Calculated properties

Sn2Ge2S5Se3, freestanding sheet | PBEsol (remark: doubtful) | conduction band minimum below the vacuum level 5.51 eV
zinc-blende CdSe in F-43m, (110) surface, 8.6 Å film | PBE+D3(BJ) | conduction band minimum below the vacuum level 4.26 eV [experiment: CdSe (wurtzite, P63mc): electron affinity 4.95 eV (300 K)]
rock-salt MgSe in Fm-3m, (110) surface, 11.7 Å film | LAK | conduction band minimum below the vacuum level 3.47 eV
α-LiGaO2 (11-20) in R-3m, 4.3 Å slab | LDA | conduction band minimum below the vacuum level 3.70 eV
norsethite BaMgC2O6 (11-20) in R-3m, 10.2 Å slab | r2SCAN | conduction band minimum below the vacuum level 2.39 eV
CuH in P63mc, (10-10) surface, 9.8 Å film | PBE+D3 | conduction band minimum below the vacuum level 3.77 eV
AlAs, (110)-oriented film, with a thickness of about 8 Å | LAK | conduction band minimum below the vacuum level 3.87 eV
InGa2Sb3 in Imm2, (010) surface, 6.7 Å film | PBE | conduction band minimum below the vacuum level 4.49 eV
ScCu2AlO4 (010) in C2/m, 7.6 Å slab | LDA | conduction band minimum below the vacuum level 2.72 eV
CdZnCl4 in C2/m, freestanding sheet, 2L | RPBE+D3 | conduction band minimum below the vacuum level 3.64 eV
tetragonal YOF in P4/nmm, (100) surface, 9.5 Å film | LDA | conduction band minimum below the vacuum level 1.53 eV
LiSbSe2 in P21/m, (010) surface, 8.6 Å film | rev-vdW-DF2 | conduction band minimum below the vacuum level 4.80 eV